Relaxed structures from a DFT study of the etch step CH3F(g) → CH3 (on 2 Cu) + F (on 2 Cu) (CH3F breaking its C-F bond) on bare Cu(110)

They can include metastable forms and reference structures, such as a clean host or a free molecule. Learned potentials proposed many of the starting structures, and made any amorphous part.

A slab (CCu72FH3), relaxed in r2SCAN+rVV10 with the first 24 atoms held:
77
Lattice="10.07 0 0 0 10.6809 0 0 0 22.5" pbc="T T F"
Cu 1.259 1.78 6
Cu 3.776 1.78 6
Cu 6.294 1.78 6
Cu 8.811 1.78 6
Cu 1.259 5.34 6
Cu 3.776 5.34 6
Cu 6.294 5.34 6
Cu 8.811 5.34 6
Cu 1.259 8.901 6
Cu 3.776 8.901 6
Cu 6.294 8.901 6
Cu 8.811 8.901 6
Cu 0 0 7.259
Cu 2.518 0 7.259
Cu 5.035 0 7.259
Cu 7.552 0 7.259
Cu 0 3.56 7.259
Cu 2.518 3.56 7.259
Cu 5.035 3.56 7.259
Cu 7.552 3.56 7.259
Cu 0 7.121 7.259
Cu 2.518 7.121 7.259
Cu 5.035 7.121 7.259
Cu 7.552 7.121 7.259
Cu 1.258 1.778 8.52
Cu 3.776 1.781 8.523
Cu 6.293 1.781 8.523
Cu 8.812 1.778 8.52
Cu 1.26 5.34 8.522
Cu 3.776 5.34 8.521
Cu 6.294 5.34 8.522
Cu 8.811 5.341 8.522
Cu 1.258 8.902 8.519
Cu 3.777 8.901 8.522
Cu 6.294 8.9 8.523
Cu 8.812 8.902 8.519
Cu 0 0 9.792
Cu 2.519 0 9.764
Cu 5.035 0.001 9.766
Cu 7.552 0 9.761
Cu 0 3.56 9.762
Cu 2.517 3.561 9.765
Cu 5.035 3.562 9.767
Cu 7.554 3.561 9.764
Cu 0.001 7.12 9.763
Cu 2.519 7.12 9.764
Cu 5.035 7.118 9.765
Cu 7.552 7.12 9.764
Cu 1.259 1.779 11.081
Cu 3.778 1.785 11.083
Cu 6.292 1.786 11.084
Cu 8.812 1.779 11.081
Cu 1.261 5.343 11.081
Cu 3.776 5.34 11.083
Cu 6.294 5.34 11.083
Cu 8.811 5.342 11.082
Cu 1.262 8.9 11.076
Cu 3.78 8.896 11.081
Cu 6.291 8.895 11.08
Cu 8.81 8.899 11.076
Cu 5.037 0 12.219
Cu 0.001 3.566 12.208
Cu 2.515 3.561 12.219
Cu 5.035 3.564 12.223
Cu 7.555 3.561 12.216
Cu 0.001 7.121 12.213
Cu 2.518 7.123 12.218
Cu 5.035 7.118 12.22
Cu 7.553 7.122 12.218
Cu -0.001 10.673 12.249
Cu 2.535 10.68 12.204
Cu 7.535 10.679 12.2
F 0.069 0.052 14.494
H 0.431 2.023 14.814
H 8.791 1.504 14.939
C 9.823 1.249 15.174
H 9.96 1.059 16.236

A slab (CCu72FH3), relaxed in r2SCAN+rVV10 with the first 24 atoms held:
77
Lattice="10.07 0 0 0 10.6809 0 0 0 22.5" pbc="T T F"
Cu 1.259 1.78 6
Cu 3.776 1.78 6
Cu 6.294 1.78 6
Cu 8.811 1.78 6
Cu 1.259 5.34 6
Cu 3.776 5.34 6
Cu 6.294 5.34 6
Cu 8.811 5.34 6
Cu 1.259 8.901 6
Cu 3.776 8.901 6
Cu 6.294 8.901 6
Cu 8.811 8.901 6
Cu 0 0 7.259
Cu 2.518 0 7.259
Cu 5.035 0 7.259
Cu 7.552 0 7.259
Cu 0 3.56 7.259
Cu 2.518 3.56 7.259
Cu 5.035 3.56 7.259
Cu 7.552 3.56 7.259
Cu 0 7.121 7.259
Cu 2.518 7.121 7.259
Cu 5.035 7.121 7.259
Cu 7.552 7.121 7.259
Cu 1.26 1.783 8.519
Cu 3.777 1.775 8.515
Cu 6.293 1.774 8.511
Cu 8.811 1.776 8.516
Cu 1.26 5.34 8.523
Cu 3.775 5.344 8.513
Cu 6.294 5.348 8.518
Cu 8.811 5.343 8.512
Cu 1.259 8.899 8.518
Cu 3.777 8.903 8.51
Cu 6.294 8.9 8.515
Cu 8.811 8.902 8.508
Cu 2.518 3.561 9.759
Cu 5.028 3.562 9.756
Cu 7.56 3.561 9.757
Cu 10.068 3.561 9.758
Cu 2.52 7.121 9.762
Cu 5.028 7.12 9.784
Cu 7.559 7.119 9.787
Cu 10.069 7.122 9.761
Cu 0.005 10.679 9.756
Cu 2.515 10.679 9.757
Cu 5.027 10.68 9.797
Cu 7.559 10.679 9.797
Cu 6.294 1.782 11.033
Cu 6.293 5.328 11.049
Cu 6.294 8.91 11.021
Cu 1.258 1.787 11.069
Cu 3.773 1.771 11.069
Cu 8.812 1.769 11.071
Cu 1.258 5.339 11.074
Cu 3.782 5.356 11.077
Cu 8.809 5.353 11.074
Cu 1.259 8.896 11.06
Cu 3.785 8.898 11.072
Cu 8.803 8.9 11.069
Cu 5.032 3.55 12.191
Cu 2.521 3.563 12.204
Cu 7.555 3.553 12.192
Cu 10.067 3.562 12.204
Cu 2.525 7.124 12.199
Cu 10.066 7.123 12.196
Cu 0.01 10.677 12.194
Cu 2.506 10.677 12.194
Cu 4.999 0.017 12.296
Cu 7.585 0.009 12.299
Cu 5.084 7.128 12.295
Cu 7.512 7.122 12.286
F 6.289 10.599 13.738
C 6.263 7.281 13.957
H 7.322 7.139 14.263
H 5.975 8.269 14.323
H 5.721 6.485 14.476
